C<sub>12</sub>H<sub>19</sub>NO<sub>6</sub> (P2<sub>1</sub>) by r²SCAN+rVV10 => ΔH<sub>f</sub> -0.35 eV per atom
KI<sub>2</sub>Br<sub>6</sub> (C2/c) by r²SCAN+rVV10 => ΔH<sub>f</sub> -0.43 eV per atom
CsTl<sub>2</sub>GaF<sub>6</sub> (R-3m) by DFT-r2SCAN => ΔH<sub>f</sub> -2.59 eV per atom
CaPd6Ge4 (P-6m2) by DFT-r2SCAN => ΔH<sub>f</sub> -0.63 eV per atom
Y<sub>7</sub>InSe<sub>5</sub> (Cmcm) by r²SCAN+rVV10 => ΔH<sub>f</sub> -1.70 eV per atom
AcAlNpO<sub>6</sub> (P312) by DFT-r2SCAN => ΔH<sub>f</sub> -3.32 eV per atom
Zr3I2Br4 (P3m1) by r²SCAN+rVV10 => ΔH<sub>f</sub> -1.32 eV per atom
Ba2Pd6ZnGe (C2/m) by DFT-r2SCAN => ΔH<sub>f</sub> -0.60 eV per atom
Cr<sub>2</sub>NiB<sub>2</sub> (Immm) by DFT-r2SCAN => ΔH<sub>f</sub> -0.34 eV per atom
Fe7Al4Ge6 (Im-3m) by DFT-r2SCAN => ΔH<sub>f</sub> 0.00 eV per atom
Ba2MgPt2Sn3 (Cm) by DFT-r2SCAN => ΔH<sub>f</sub> -0.81 eV per atom
CICl2F3 (Cmce) by r²SCAN+rVV10 => ΔH<sub>f</sub> -1.08 eV per atom
Ag3MnCl2F6 (C2/m) by r²SCAN+U => ΔH<sub>f</sub> -1.63 eV per atom
ZrTi<sub>2</sub>Pd<sub>4</sub>As<sub>4</sub> (Pm) by DFT-r2SCAN => ΔH<sub>f</sub> -0.80 eV per atom
Na<sub>17</sub>Ba<sub>14</sub>CaN<sub>6</sub> (P-1) by DFT-r2SCAN => ΔH<sub>f</sub> -0.33 eV per atom
La<sub>2</sub>MgPd<sub>3</sub>Ge<sub>4</sub> (P-4m2) by DFT-r2SCAN => ΔH<sub>f</sub> -0.84 eV per atom
NbCo (R-3m) by DFT-r2SCAN => ΔH<sub>f</sub> -0.07 eV per atom
MnFe3B4 (Pm) by DFT-r2SCAN => ΔH<sub>f</sub> -0.30 eV per atom
Fr<sub>2</sub>LiYbBr<sub>6</sub> (Fm-3m) by r²SCAN+rVV10 => ΔH<sub>f</sub> -1.97 eV per atom
ScAu<sub>3</sub>Zn<sub>2</sub> (P-3m1) by DFT-r2SCAN => ΔH<sub>f</sub> -0.49 eV per atom
β-BiB<sub>3</sub>O<sub>6</sub> by DFT-r2SCAN => ΔH<sub>f</sub> -2.30 eV per atom
CuFe<sub>2</sub>Cl<sub>6</sub> (Cc) by r²SCAN+U+rVV10 => ΔH<sub>f</sub> -0.95 eV per atom
FeZr<sub>6</sub>Br<sub>14</sub> (Cmce) by r²SCAN+rVV10 => ΔH<sub>f</sub> -1.52 eV per atom
RaPdPoO<sub>6</sub> (P312) by DFT-r2SCAN => ΔH<sub>f</sub> -1.25 eV per atom